Computed values

compound & space group & case & theory & nearest S–W separation [Å] & nearest S–Si separation [Å] & S offset from the closest perfect-lattice Si position (a vacancy) [Å] \\
\hline
tungsten silicide & I4/mmm & bound S–vacancy pair, with the vacancy on the Si site,, S next to 5 W and 9 Si & r²SCAN & 2.55 & 2.62 & 0.05 \\